According to DFT-LDA, BaGa2Te4 (#125) has an E_f of -0.76 eV atom⁻¹.